Calculated properties

reaction Hf(cyclo[CCHCHCHCH])CpCl* → HfCpCl* + cyclo[CCHCHCHCH]* on Hf/N-terminated HfN(100); optB88-vdW//rev-vdW-DF2 (remark: the same calculation in rev-vdW-DF2 missed its lab check); E<sub>TS</sub> − E<sub>IS</sub>, with the adsorbed reactant as initial state: 1.25 eV
the reaction Ir(cod)(Cp)* → Ir(cod)* + (Cp)* on Ir(111) precovered with 5.6 CO per nm², 1.61 nm² cell, cod: 1,5-cyclooctadiene; optB88-vdW//rev-vdW-DF2 (remark: the same calculation in rev-vdW-DF2 missed its lab check on clean surfaces' barriers; the path may rise further; only an estimate, as no saddle converged); E<sub>TS</sub> − E<sub>IS</sub>, with the adsorbed reactant as initial state: 0.61 eV